[harmonic transition-state theory on RPBE//rev-vdW-DF2] dissociation of adsorbed MoI4 into adsorbed MoI3 and I on Si-precovered Mo(110) (10.7 Si atoms per nm²), surface cell area 1.12 nm² (remark: an adsorbed state may be short-lived; may be too fast, as any rise to the separated fragments isn't counted): log10(k_1/s⁻¹), forward step, T = 200 °C = 12.0, log10(k_1/s⁻¹), forward step, T = 300 °C = 12.1, log10(k_1/s⁻¹), forward step, T = 400 °C = 12.1
[harmonic transition-state theory on RPBE//rev-vdW-DF2] reaction AlH3(N(CH3)3)* → AlH2(N(CH3)3)* + H* on Al-terminated RuAl(100) precovered with 1.9 dmbd per nm², 1.61 nm² cell, dmbd: 2,3-dimethylbutadiene (remark: may be too fast, as any rise to the separated fragments isn't counted): log10(k_1/s⁻¹), forward step, T = 200 °C = 1.6, log10(k_1/s⁻¹), forward step, T = 300 °C = 3.7, log10(k_1/s⁻¹), forward step, T = 400 °C = 5.1, log10 of the reactive uptake coefficient at 300 °C, excluding site blocking by the layer = -7.0
[harmonic transition-state theory on RPBE//rev-vdW-DF2] the reaction N2H4* → 2 NH2* on Ru(10-15) precovered with 1.8 (Cp) per nm², 1.69 nm² cell: log10(k_1/s⁻¹), forward step, T = 200 °C = 12.0, log10(k_1/s⁻¹), forward step, T = 300 °C = 12.2, log10(k_1/s⁻¹), forward step, T = 400 °C = 12.4, log10 of the backward rate constant in site⁻¹ s⁻¹ at 300 °C and unit coverages = -11.3
[harmonic transition-state theory on optB88-vdW//rev-vdW-DF2] reaction of a surface-bound acac ligand with one O adatom yielding surface-bound CH3C(O)CHC(CH2)O and OH on the (100) face of Rh, acac: acetylacetonate (remark: the same calculation in rev-vdW-DF2 missed its lab check on barriers): log10 of the site-normalized forward rate constant in s⁻¹ at unit coverages, 200 °C = 4.2, log10 of the site-normalized forward rate constant in s⁻¹ at unit coverages, 300 °C = 5.6, log10 of the site-normalized forward rate constant in s⁻¹ at unit coverages, 400 °C = 6.6, log10 of the backward rate constant in site⁻¹ s⁻¹ at 300 °C and unit coverages = 3.4
[harmonic transition-state theory on r²SCAN+rVV10//rev-vdW-DF2] the reaction Ru(cyclo[CH2CHCHCHCHCH])* → Ru* + cyclo[CH2CHCHCHCHCH]* on Ru/Si-terminated CsCl-type RuSi(110) precovered with 14.4 Si per nm², 0.97 nm² cell (remark: the same calculation in rev-vdW-DF2 missed its lab check on clean surfaces' barriers; only an estimate, as no saddle converged): log10(k_1/s⁻¹), forward step, T = 200 °C = -11.5, log10(k_1/s⁻¹), forward step, T = 300 °C = -7.0, log10(k_1/s⁻¹), forward step, T = 400 °C = -3.8, log10 of the backward rate constant in site⁻¹ s⁻¹ at 300 °C and unit coverages = -5.6
[harmonic transition-state theory on RPBE//rev-vdW-DF2] Ni(tmeda)Cl2* + AlI2* → Ni(tmeda)Cl* + AlClI2* on NiAl(100) (Al-terminated), tmeda: tetramethylethylenediamine (remark: an adsorbate has partly split; the barrier may be far too high, as the path may not begin at the reactant's lowest pose; only an estimate, as no saddle converged; further bonds break past the saddle): log10 of the site-normalized forward rate constant in s⁻¹ at unit coverages, 200 °C = 6.0, log10 of the site-normalized forward rate constant in s⁻¹ at unit coverages, 300 °C = 7.3, log10 of the site-normalized forward rate constant in s⁻¹ at unit coverages, 400 °C = 8.2
[harmonic transition-state theory on optB88-vdW//rev-vdW-DF2] surface reaction HCOOH* → HCO* + OH* on Ir(111) precovered with 1.2 (EtCp)/nm², surface cell area 1.61 nm² (remark: the same calculation in rev-vdW-DF2 missed its lab check on clean surfaces' barriers): log10(k_1/s⁻¹), forward step, T = 200 °C = 8.8, log10(k_1/s⁻¹), forward step, T = 300 °C = 9.3, log10(k_1/s⁻¹), forward step, T = 400 °C = 9.6, log10 of the backward rate constant in site⁻¹ s⁻¹ at 300 °C and unit coverages = 9.5
[harmonic transition-state theory on rev-vdW-DF2] reaction Ni(acac)2* → Ni(CH3C(O)CHC(CH2)O)(acac)* + H* on Ni/Si-terminated NiSi(111) precovered with 7.8 Ni per nm², 1.54 nm² cell, acac: acetylacetonate (remark: this method missed its lab check on clean surfaces' barriers; may be too fast, as any rise to the separated fragments isn't counted): log10(k_1/s⁻¹), forward step, T = 200 °C = 3.2, log10(k_1/s⁻¹), forward step, T = 300 °C = 4.9, log10(k_1/s⁻¹), forward step, T = 400 °C = 6.0, log10 of the fraction of gas-phase collisions with the surface that lead to reaction at 300 °C = 0.0
[harmonic transition-state theory on rev-vdW-DF2] reaction AlFI* → AlF* + I* on Al-terminated D023-ZrAl3(110) (remark: this method missed its lab check on barriers): log10(k_1/s⁻¹), forward step, T = 200 °C = 11.4, log10(k_1/s⁻¹), forward step, T = 300 °C = 11.7, log10(k_1/s⁻¹), forward step, T = 400 °C = 11.9, log10 of the backward rate constant in site⁻¹ s⁻¹ at 300 °C and unit coverages = 11.7
[harmonic transition-state theory on r²SCAN+rVV10//rev-vdW-DF2] the reaction Si2H6* → SiH3SiH2* + H* on Si-terminated CoSi2(111) precovered with 4.0 (Cp) per nm², 1.49 nm² cell (remark: the same calculation in rev-vdW-DF2 missed its lab check on clean surfaces' barriers; the layer has a lower arrangement that the search missed): log10(k_1/s⁻¹), forward step, T = 200 °C = 1.7, log10(k_1/s⁻¹), forward step, T = 300 °C = 3.4, log10(k_1/s⁻¹), forward step, T = 400 °C = 4.7, log10 of the reactive uptake coefficient at 300 °C, excluding site blocking by the layer = -8.5
[harmonic transition-state theory on rev-vdW-DF2] the reaction Zr(CH3O)(MeCp)* → Zr(CH3O)* + (MeCp)* on Si-terminated ZrSi2(021) (axes c < a < b) (remark: this method missed its lab check on barriers; close to its periodic image, so may depend on the cell's size; the barrier may be too low, as DFT didn't follow the whole path; a much lower path may exist): log10(k_1/s⁻¹), forward step, T = 200 °C = -5.7, log10(k_1/s⁻¹), forward step, T = 300 °C = -2.3, log10(k_1/s⁻¹), forward step, T = 400 °C = 0.2, log10 of the backward rate constant in site⁻¹ s⁻¹ at 300 °C and unit coverages = 5.4
[harmonic transition-state theory on r²SCAN+rVV10//rev-vdW-DF2] reaction Ti(N(CH3)2)3(Cp)* + H* → Ti(N(CH3)2)2(Cp)* + HN(CH3)2* on Si-terminated C54-TiSi2(111) precovered with 13.2 H per nm², surface cell area 1.82 nm² (remark: the same calculation in rev-vdW-DF2 missed its lab check on clean surfaces' barriers; the surface itself rearranges; the layer rearranges into a lower form than its reference; the layer has a lower arrangement that the search missed; the barrier may be too high, as the path starts above the reactants' lowest state; the layer rearranges into a higher form than its reference, and a lower one may exist; the search may have missed a lower arrangement of the layer; may include a further rebuilding of the surface; the barrier may be too low, as DFT didn't follow the whole path; a lower path may have been missed; DFT didn't follow the whole path; may be too fast, as any rise to the separated fragments isn't counted): log10 of the site-normalized forward rate constant in s⁻¹ at unit coverages, 200 °C = -24.1, log10 of the site-normalized forward rate constant in s⁻¹ at unit coverages, 300 °C = -18.0, log10 of the site-normalized forward rate constant in s⁻¹ at unit coverages, 400 °C = -13.7
[harmonic transition-state theory on r²SCAN+rVV10//rev-vdW-DF2] the reaction Ti(CH3)Cl* → TiCl* + CH3* on Si/Ti-terminated Ti5Si3(0001) (remark: the same calculation in rev-vdW-DF2 missed its lab check on barriers; run without spin, with rev-vdW-DF2's change with spin added; the program warned about an electronic state): log10(k_1/s⁻¹), forward step, T = 200 °C = 5.5, log10(k_1/s⁻¹), forward step, T = 300 °C = 6.7, log10(k_1/s⁻¹), forward step, T = 400 °C = 7.6, log10 of the backward rate constant in site⁻¹ s⁻¹ at 300 °C and unit coverages = 2.6
[harmonic transition-state theory on optB88-vdW//rev-vdW-DF2] the reaction Al(iPr-amd)I* → AlI* + iPr-amd* on Al/Cu-terminated η2-CuAl(001) (axes b < c < a), iPr-amd: N,N'-diisopropylacetamidinate (remark: the same calculation in rev-vdW-DF2 missed its lab check on barriers): log10(k_1/s⁻¹), forward step, T = 200 °C = 1.7, log10(k_1/s⁻¹), forward step, T = 300 °C = 4.0, log10(k_1/s⁻¹), forward step, T = 400 °C = 5.5, log10 of the backward rate constant in site⁻¹ s⁻¹ at 300 °C and unit coverages = 4.1
[harmonic transition-state theory on optB88-vdW//rev-vdW-DF2] reaction Pt(CH3)3(Cp)* → Pt(CH3)3* + (Cp)* on Si-terminated PtSi(011) (axes b < a < c) precovered with 5.7 I per nm², surface cell area 1.58 nm² (remark: the same calculation in rev-vdW-DF2 missed its lab check on clean surfaces' barriers; the surface itself rearranges; the layer rearranges into a higher form than its reference, and a lower one may exist; may be too fast, as any rise to the separated fragments isn't counted): log10(k_1/s⁻¹), forward step, T = 200 °C = 0.8, log10(k_1/s⁻¹), forward step, T = 300 °C = 2.6, log10(k_1/s⁻¹), forward step, T = 400 °C = 4.0, log10 of the reactive uptake coefficient at 300 °C, excluding site blocking by the layer = -10.6
[harmonic transition-state theory on RPBE//rev-vdW-DF2] cleavage of AlCl2* into AlCl* and Cl* on the Al/Cu-terminated (101) surface of θ-phase CuAl2: log10(k_1/s⁻¹), forward step, T = 200 °C = 9.2, log10(k_1/s⁻¹), forward step, T = 300 °C = 9.7, log10(k_1/s⁻¹), forward step, T = 400 °C = 10.1, log10 of the backward rate constant in site⁻¹ s⁻¹ at 300 °C and unit coverages = 8.3
[harmonic transition-state theory on RPBE//rev-vdW-DF2] the reaction cyclo[CH2CH2CH2CH2CH2CH2]* → cyclo[CH2CH2CH2CH2CH2CH]* + H* on Pt(111) (remark: the reactant is unbound in this method, so this means little): log10(k_1/s⁻¹), forward step, T = 200 °C = 3.9, log10(k_1/s⁻¹), forward step, T = 300 °C = 5.5, log10(k_1/s⁻¹), forward step, T = 400 °C = 6.6
[harmonic transition-state theory on RPBE//rev-vdW-DF2] the reaction Mo(NH3)(CO)6* → Mo(CO)6* + NH3* on Mo/N-terminated β-Mo2N(001) (remark: only an estimate, as no saddle converged): log10(k_1/s⁻¹), forward step, T = 200 °C = 11.4, log10(k_1/s⁻¹), forward step, T = 300 °C = 12.1, log10(k_1/s⁻¹), forward step, T = 400 °C = 12.6
[harmonic transition-state theory on rev-vdW-DF2] reaction Ni(tmeda)Cl* + Al(CH3)2Cl2* → Ni(tmeda)(CH3)Cl* + Al(CH3)Cl2* on Al-terminated Ni2Al3(10-11), tmeda: tetramethylethylenediamine (remark: this method missed its lab check on barriers; the barrier may be far too high, as the path may not begin at the reactant's lowest pose; further bonds break past the saddle): log10 of the site-normalized forward rate constant in s⁻¹ at unit coverages, 200 °C = -5.4, log10 of the site-normalized forward rate constant in s⁻¹ at unit coverages, 300 °C = -2.4, log10 of the site-normalized forward rate constant in s⁻¹ at unit coverages, 400 °C = -0.3
[harmonic transition-state theory on rev-vdW-DF2] loss of one H atom from adsorbed SiH2(CH3)2 to the W(110) surface, leaving SiH(CH3)2* and H* (remark: this method missed its lab check on barriers; it probably has a faster way to split): log10(k_1/s⁻¹), forward step, T = 200 °C = 12.7, log10(k_1/s⁻¹), forward step, T = 300 °C = 12.7, log10(k_1/s⁻¹), forward step, T = 400 °C = 12.7, log10 of the backward rate constant in site⁻¹ s⁻¹ at 300 °C and unit coverages = 10.7, log10 of the fraction of gas-phase collisions with the surface that lead to reaction at 300 °C = 0.0
[harmonic transition-state theory on r²SCAN+rVV10//rev-vdW-DF2] reaction MoOCl4* → MoCl4* + O* on Si-terminated tetragonal MoSi2(112) precovered with 6.5 CH3 per nm², surface cell area 1.24 nm² (remark: the same calculation in rev-vdW-DF2 missed its lab check on clean surfaces' barriers; the surface itself rearranges; the layer rearranges into a higher form than its reference, and a lower one may exist; an adsorbed state may be short-lived; the layer has a lower arrangement that the search missed; the saddle has no imaginary mode on a rigid slab; may include a further rebuilding of the surface; may be too fast, as any rise to the separated fragments isn't counted): log10(k_1/s⁻¹), forward step, T = 200 °C = -2.3, log10(k_1/s⁻¹), forward step, T = 300 °C = 0.5, log10(k_1/s⁻¹), forward step, T = 400 °C = 2.4
[harmonic transition-state theory on optB88-vdW//rev-vdW-DF2] CH3NC(CH3)(O)NCH2* → CH3NC(CH3)O* + CH2N* on Co(0001) (remark: the same calculation in rev-vdW-DF2 missed its lab check on barriers): log10(k_1/s⁻¹), forward step, T = 200 °C = 12.0, log10(k_1/s⁻¹), forward step, T = 300 °C = 12.3, log10(k_1/s⁻¹), forward step, T = 400 °C = 12.5, log10 of the backward rate constant in site⁻¹ s⁻¹ at 300 °C and unit coverages = -1.7